First-principles data

EAM (force field) run on L10 NiFe, -0.75% [001] uniaxial strain finished: elastic strain energy = 0.189 meV atom⁻¹, σ (uniaxial, tension positive) = -0.763 GPa
PET-OMAD-S (machine-learned potential) run on Au2 In3 Pd1 Sn6 (space group Cm, monoclinic), under biaxial strain of +0.75% in the (100) plane finished: elastic strain energy = 0.480 meV atom⁻¹, average in-plane normal stress (+ tensile, − compressive) = 0.422 GPa